First-principles data

When the ligand transfer O* + COCl2 → O-COCl* + Cl*, which hands Cl to a top Hf atom (originally bonded to 6 O) on bare monoclinic HfO2(-111) (1.31 nm² cell) is calculated with r²SCAN+rVV10 (remark: the saddle may be that of another motion), the Cl-Hf distance at the transition state (a bond that the reaction forms) is 3.35 Å, the C-O distance at the transition state (a bond that the reaction forms) is 2.32 Å, the C-Cl distance at the transition state (a bond that the reaction breaks) is 1.75 Å and the lower bound on the transition state's imaginary frequency is 99 cm-1.